Computed values

Crystal, Symmetry, System, observed, Functional, Remark, Result
trigonal CoTe2, "P-3m1, No. 164", "2D sheet, 1L nanosheet", -, PBE+D2, -, density of states within about 0.2 eV of the Fermi energy 0.645 states/eV per atom
trigonal SnTiSe4, "P-3m1, No. 164", "zirconium substitutional on titanium, site fraction 1/4", -, PBE+D3(BJ), -, length of lattice vector a 3.710 angstrom; lattice parameter c 11.90 angstrom; average nearest-neighbor distance at the 6-coordinate dopant site 2.684 angstrom; ΔV_atom/V_atom 1.988 %
tetragonal CdZnSe2, "P-4m2, No. 115", -, -, MACE-MPA-0+D3(BJ) (machine-learned potential), -, mean atomic volume 24.9 Å3/atom
A15 Mo3Si, -, "neutral hydrogen in an interstitial position, in the silicon-rich limit, using a cell of 32 atoms", -, r2SCAN meta-GGA, -, formation enthalpy 1.19 eV
C49-TiSi2(100) surface, -, film thickness 5.3 Å, TiSi2 (Fddd): work function = 3.95 eV, DFT-LDA, -, electron work function 4.57 eV
cubic Si5Ge3, "P-43m, No. 215", -, -, Tersoff (force field), -, mean atomic volume 21.0 Å3/atom
CsGdCdTe3, Cmcm, -, -, r2SCAN meta-GGA, -, largest on-site spin moment 7.017 Bohr magnetons
rhombohedral Al2PSb, "R3m, No. 160", -, -, r2SCAN meta-GGA, -, mean atomic volume 24.7 Å3/atom
Pt3Ni4, C2/m, -, -, r2SCAN meta-GGA, -, density of states within about 0.2 eV of the Fermi energy 0.994 states/eV per atom; spin polarisation in the vicinity of the Fermi level -66.08 %; largest on-site spin moment 0.932 Bohr magnetons
CuI, P4/nmm, "sheet, 2 layers", CuI (F-43m): electron affinity = 3 eV, PBE+D3(BJ), -, EA 2.85 eV
monoclinic Hg2SSe(010) surface, "Cm, No. 8", film thickness 10.6 Å, -, DFT (PBE), doubtful: it includes the strain energy of another functional's geometry, surface energy σ 0.10 J/m2
wurtzite InP(10-10) surface, "P63mc, No. 186", film thickness 10.7 Å, "InP (F-43m): surface energy = 0.86 J/m² (single crystal, (110) face, indentation bend fracture)", r2SCAN meta-GGA, -, surface energy σ 0.63 J/m2